DFT results

crystal & space group & system & method & remark & computed E$_g$ [eV] & measured \\
\hline
RbAgHgS$_2$ & I$\bar{4}$m2, no. 119 & - & SCAN0 & - & 1.99 & - \\
Na$_2$HgSnSe$_4$ & I$\bar{4}$2m, no. 121 & - & DFT-r2SCAN & - & 1.68 & - \\
Au2InSn & R-3m & - & DFT-HSE06 & - & 0.00 & - \\
CrWN$_2$ & Pmm2, no. 25 & -1.6% biaxial strain parallel to (001) & DFT-r2SCAN & - & 0.00 & - \\
Sc$_5$PdGe$_4$ & P4/mmm, no. 123 & - & v2-sregTM & - & 0.00 & - \\
In$_6$P$_4$AsSb & P3m1, no. 156 & 3 GPa & DFT-PBEsol & - & 0.00 & - \\
RuIn3 & P42/mnm & +1% uniaxial strain along [100] & DFT-HSE06 & - & 0.55 & - \\
CoI$_3$ & C2/m, no. 12 & -0.8% strain applied along the [010] axis & DFT-HSE06 & - & 1.56 & - \\
PdAuAl$_2$ & P$\bar{3}$m1, no. 164 & - & HSE12s & - & 0.00 & - \\
C$_3$H$_6$CrN$_2$O$_6$ & P2$_1$/m, no. 11 & 1 GPa & DFT-HSE06 & - & 2.80 & - \\
Cs$_2$NaZnF$_6$ & Fm$\bar{3}$m, no. 225 & +1% (111) biaxial strain, out-of-plane dimension fixed & r2SCAN+SOC & - & 0.00 & - \\
V$_6$RhGa & Pm$\bar{3}$, no. 200 & -2.25% biaxial strain parallel to (110) & DFT-PBEsol & - & 0.00 & - \\
Al$_4$GaN$_4$As & I$\bar{4}$m2, no. 119 & +1.5% strain applied along the [001] axis & MVS & - & 0.00 & - \\
Al$_5$N$_3$As$_2$ & C2, no. 5 & - & DFT-HSE06 & - & 1.71 & - \\
Sr$_4$Ga$_6$O$_{12}$S & I$\bar{4}$3m, no. 217 & +1.5% biaxial strain parallel to (001) & DFT-PBEsol & - & 2.46 & - \\
CaCu6Si2 & P4/mmm & - & rMS-RPBEl & - & 0.00 & - \\
RhPb2 & Fm-3m & - & DFT-r2SCAN & - & 0.00 & RhPb2 (C16, I4/mcm): band gap = 0 eV (a metal, no gap) \\
silica & Cc, no. 9 & +1.5% (001) biaxial strain, out-of-plane dimension fixed & r2SCAN0 & - & 8.40 & unstrained SiO2 (amorphous, fused silica): band gap = 8.9 eV \\
Cd$_3$S$_2$Se & C2/c, no. 15 & - & revM06 & - & 2.45 & - \\
Sn4Si3Ge & P3m1 & +0.75% biaxial strain in the (0001) plane & AM05 & - & 0.00 & - \\
Co$_6$HfZr$_2$Si$_6$ & C2/m, no. 12 & +5.4% [010]/[001] shear strain & DFT-r2SCAN & - & 0.00 & - \\
4H-germanium & - & +1% strain applied along the [0001] axis & DFT (LDA) & - & 0.00 & - \\
Ti$_6$CrNi$_5$ & Cmmm, no. 65 & - & HISS & - & 0.00 & - \\
Li$_2$HgSnS$_2$Te$_2$ & Ama2, no. 40 & - & B3PW91 & - & 0.59 & - \\
Fe2Ga2S5 & P-3m1 & - & PBEsol+DMFT & not the ground state & 0.56 & - \\
Cs2H2SSe & P-1 & - & WC & - & 2.88 & - \\
NbTiMoS$_6$ & P3m1, no. 156 & +2% (0001) biaxial strain, out-of-plane dimension fixed & HSE06+D3(BJ) & - & 0.00 & - \\
TiSn3S7Te & P3m1 & +2.4% uniaxial strain along [11-20] & MS0 & - & 0.00 & - \\
Ag5SbO4S & P4/nmm & - & revTPSS & - & 0.00 & - \\
LiSe & P6$_3$/mmc, no. 194 & - & CAM-B3LYP & - & 3.90 & - \\
SrCd$_2$Pt & Cmcm, no. 63 & - & DFT-r2SCAN & - & 0.00 & - \\
C$_6$H$_2$Cl$_2$O$_4$ & P2$_1$/c, no. 14 & 6 GPa & DSH & - & 2.47 & - \\